DFT results

| Compound | System | Functional | Remark | Result |
|---|---|---|---|---|
| Si(100) (2×1) reconstructed surface with every dimer atom capped by one H | methylsilane adsorbed, 1.18 nm² surface unit cell, gas-phase pressure of 10 Pa | transition-state theory on ωB97M-V//r2SCAN+rVV10 | not checked against measurements | log10 θeq of the intact molecule at 250 °C, neglecting reactions -8.4 |
| methanol molecule adsorbed on the clean (110) surface of In0.5Ga0.5As | adsorbed as the whole molecule, 0.69 per square nanometre | RPBE-D3//r2SCAN+rVV10 | the same calculation in r2SCAN+rVV10 missed its lab check; the alloy is an ordered stand-in | energy of adsorption, negative when adsorption is favorable -0.75 eV |
| a-InGaZnO (In:Ga:Zn = 3:2:1) | O atom (bonded to 2 In and 1 Ga at 1.81 to 2.15 Å) (the lower in coupling of 2 such), quenched, defect-free, sample ID 1 | r²SCAN | such values missed their lab check; a learned potential made the glass | nuclear quadrupole coupling constant C_Q of ¹⁷O 4.12 MHz; η (EFG) 0.45 |
| hydroxylated monoclinic ZrO2(-111), with 4.5 bridging OH per nm² | B atom (in B2H6; bonded to 3 H, and to O of the surface) of reacted B2H6 (rearranged), coverage 0.75 per nm² | PBEsol ΔSCF on r2SCAN+rVV10 geometries | not checked against measurements; other products may be lower | B 1s core-level shift with respect to B bound to 4 H and another B in gaseous B2H6 -1.70 eV |